Computed values

| crystal | space group | system | functional | remark | result |
|---|---|---|---|---|---|
| MoO6V2 (001) | P42/mnm | thickness t = 4.1 Å | DFT (PBEsol) | - | average DOS within approximately ±0.2 eV of the Fermi level 0.655 states/eV per atom |
| Ba2CuO3 | Immm | - | hybrid DFT (HSE06) | - | average DOS within approximately ±0.2 eV of the Fermi level 0.087 states/eV per atom |
| RhSn4 | I41/acd | (001) surface, 5.8 Å film | DFT (PBEsol) | - | average DOS within approximately ±0.2 eV of the Fermi level 0.553 states/eV per atom |
| S4TaW | Pmmn | isolated sheet, layer count 3 | r2SCAN+D3(BJ)+SOC | - | average DOS within approximately ±0.2 eV of the Fermi level 0.373 states/eV per atom |
| GaTi3Zn2 (100) | Cmmm | thickness t = 7.9 Å | r2SCAN+SOC | - | average DOS within approximately ±0.2 eV of the Fermi level 1.084 states/eV per atom |
| NbRu3TaTi | P4mm | - | DFT (r2SCAN) | - | average DOS within approximately ±0.2 eV of the Fermi level 0.727 states/eV per atom |
| Au5CuSn6 (10-10) | P-31m | thickness t = 12.9 Å | r2SCAN+SOC | - | average DOS within approximately ±0.2 eV of the Fermi level 0.397 states/eV per atom |
| AlAsIn2N2 | Imm2 | - | DFT (PBEsol) | - | average DOS within approximately ±0.2 eV of the Fermi level 0.044 states/eV per atom; modulus of rigidity (Hill average) 47.40 GPa; VRH Young's modulus 124.2 GPa; Poisson's ratio (Voigt–Reuss–Hill average) 0.311; estimated Vickers hardness (empirical correlation) 7.157 GPa; longitudinal wave speed cL in a polycrystal 5.448 km s⁻¹ |
| La2Sc2Bi2P | I4/mmm | (100) surface, 4.8 Å film | DFT (PBEsol) | - | average DOS within approximately ±0.2 eV of the Fermi level 1.243 states/eV per atom |
| Sb3Sn (0001) | R-3m | thickness t = 11.0 Å | HISS+SOC | doubtful | average DOS within approximately ±0.2 eV of the Fermi level 0.265 states/eV per atom |
| beta-W (311) | - | thickness t = 5.9 Å | r2SCAN+SOC | - | average DOS within approximately ±0.2 eV of the Fermi level 0.825 states/eV per atom |
| InPt2Ti2 (100) | P4/mbm | thickness t = 3.7 Å | vdW-DF-C09 | - | average DOS within approximately ±0.2 eV of the Fermi level 1.627 states/eV per atom |
| AsBBaIr2 | I4mm | - | hybrid DFT (HSE06) | - | average DOS within approximately ±0.2 eV of the Fermi level 0.219 states/eV per atom |
| MgMnSi (100) | P4/nmm | thickness t = 3.8 Å | hybrid DFT (HSE06) | - | average DOS within approximately ±0.2 eV of the Fermi level 0.279 states/eV per atom; near-EF spin polarization 40.13 % |
| Hf5Te4 | I4/m | - | DFT (PBEsol) | - | average DOS within approximately ±0.2 eV of the Fermi level 0.550 states/eV per atom |
| Fe8Si | I4/mmm | (101) surface, 6.2 Å film | hybrid DFT (HSE06) | - | average DOS within approximately ±0.2 eV of the Fermi level 0.338 states/eV per atom; near-EF spin polarization -11.54 %; maximum site-projected spin moment 3.154 μ_B |
| Ag2Ca4GaIn (11-20) | R-3m | thickness t = 10.4 Å | DFT (PBEsol) | - | average DOS within approximately ±0.2 eV of the Fermi level 0.746 states/eV per atom |
| Ag8Al (001) | I4/mmm | thickness t = 4.1 Å | DFT (r2SCAN) | doubtful: the k-mesh, or the interpolation on it, may be too coarse | average DOS within approximately ±0.2 eV of the Fermi level 0.252 states/eV per atom |
| Ca2PdCuAl4 | Amm2 | - | hybrid DFT (HSE06) | - | average DOS within approximately ±0.2 eV of the Fermi level 0.333 states/eV per atom |
| Au4CuGa | Cmmm | (010) surface, 10.9 Å film | HISS+SOC | - | average DOS within approximately ±0.2 eV of the Fermi level 0.295 states/eV per atom |
| C2TaW | P-6m2 | - | hybrid DFT (HSE06) | - | average DOS within approximately ±0.2 eV of the Fermi level 0.348 states/eV per atom |
| BRu (10-10) | P63/mmc | thickness t = 12.3 Å | DFT (r2SCAN) | - | average DOS within approximately ±0.2 eV of the Fermi level 0.374 states/eV per atom |
| HfNb2Si2 | - | film, in (100) orientation,, thickness ≈ 10 Å, indices referred to the ordered cell | DFT (PBEsol) | - | average DOS within approximately ±0.2 eV of the Fermi level 0.777 states/eV per atom |
| BaPd2Ga | R-3m | (11-20) surface, 8.8 Å film | optPBE-vdW | doubtful | average DOS within approximately ±0.2 eV of the Fermi level 0.531 states/eV per atom |
| Hf2MgS4 (001) | C2/m | thickness t = 5.5 Å | DFT (r2SCAN) | - | average DOS within approximately ±0.2 eV of the Fermi level 0.644 states/eV per atom |
| Au3Ag2Sn3 | P63/mcm | (11-20) surface, 8.2 Å film | hybrid DFT (HSE06) | doubtful: the cells may differ in a second way, such as a distortion that only some of them made, so their differences needn't come from the stated change | average DOS within approximately ±0.2 eV of the Fermi level 0.278 states/eV per atom |
| LiS2Sn (10-10) | R-3m | thickness t = 6.5 Å | r2SCAN+D3(BJ)-ATM | - | average DOS within approximately ±0.2 eV of the Fermi level 0.193 states/eV per atom |
| Ag2BaIn4Pd (10-10) | R-3m | thickness t = 6.7 Å | r2SCAN+SOC | - | average DOS within approximately ±0.2 eV of the Fermi level 0.390 states/eV per atom |
| NbMoSi | P-62m | (10-10) surface, 11.9 Å film | TASK | - | average DOS within approximately ±0.2 eV of the Fermi level 0.459 states/eV per atom |
| Mg3YCu3 | - | (0001) film, about 9 Å thick (on the ordered crystal's own axes), with Cd for the outermost Mg | DFT-LDA | - | average DOS within approximately ±0.2 eV of the Fermi level 0.537 states/eV per atom |
| C3La2MoW | Cm | - | BEEF-vdW | - | average DOS within approximately ±0.2 eV of the Fermi level 0.419 states/eV per atom |
| Ag2Cu3 | R-3m | - | SCAN+rVV10 | - | average DOS within approximately ±0.2 eV of the Fermi level 0.279 states/eV per atom |